Compound	Space group	Method	Result
Co1 Fe6 Mn1	Pmm2, #25	DFT (PBEsol)	density 9.459 g/cm³; mean distance to the nearest neighbour 2.377 Å; lattice constant a 3.845 Å; lattice constant b 4.863 Å; lattice constant c 4.215 Å; mean distance from the Fe site to its 12 nearest neighbours 2.406 Å
Bi1 O6 Sr2 Ta1	Pmm2, #25	rev-vdW-DF2	density 6.521 g/cm³; mean distance to the nearest neighbour 2.103 Å; lattice constant a 3.985 Å; lattice constant b 7.762 Å; lattice constant c 5.444 Å; mean distance from the Sr site to its 6 nearest neighbours 2.697 Å